Relaxed structures from a DFT study of a 6-layer stack of BN in Ab Bc Ca Ab Ca Ab stacking; sites lettered from the bottom, anions in capitals

They can include metastable forms, forms that only their symmetry keeps from distorting, and reference structures, such as a clean host or a free molecule. Many lattices were held, and may come from another functional.

A free-standing sheet (6 B and 6 N atoms), relaxed in r2SCAN+rVV10:
12
Lattice="2.1632 -1.2489 0 2.1632 1.2489 0 0 0 30" pbc="T T F"
N 0 0 6.83
B 1.442 0 6.832
N 1.442 0 10.108
B 2.884 0 10.108
B 0 0 13.371
N 2.884 0 13.371
N 0 0 16.632
B 1.442 0 16.632
B 0 0 19.892
N 2.884 0 19.892
N 0 0 23.167
B 1.442 0 23.166

A free-standing sheet (6 B and 6 N atoms), relaxed in rev-vdW-DF2:
12
Lattice="2.1726 -1.2544 0 2.1726 1.2544 0 0 0 30" pbc="T T F"
N 0 0 6.837
B 1.448 0 6.839
N 1.448 0 10.11
B 2.897 0 10.111
B 0 0 13.372
N 2.897 0 13.371
N 0 0 16.632
B 1.448 0 16.632
B 0 0 19.889
N 2.897 0 19.89
N 0 0 23.159
B 1.448 0 23.158

A free-standing sheet (6 B and 6 N atoms), relaxed in optB86b-vdW:
12
Lattice="2.1739 -1.2551 0 2.1739 1.2551 0 0 0 30" pbc="T T F"
N 0 0 6.868
B 1.449 0 6.87
N 1.449 0 10.127
B 2.899 0 10.128
B 0 0 13.378
N 2.899 0 13.377
N 0 0 16.626
B 1.449 0 16.626
B 0 0 19.872
N 2.899 0 19.872
N 0 0 23.128
B 1.449 0 23.128

A free-standing sheet (6 B and 6 N atoms), relaxed in LDA:
12
Lattice="2.156 -1.2447 0 2.156 1.2447 0 0 0 30" pbc="T T F"
N 0 0 6.924
B 1.437 0 6.926
N 1.437 0 10.152
B 2.875 0 10.153
B 0 0 13.387
N 2.875 0 13.386
N 0 0 16.618
B 1.437 0 16.618
B 0 0 19.847
N 2.875 0 19.847
N 0 0 23.072
B 1.437 0 23.07
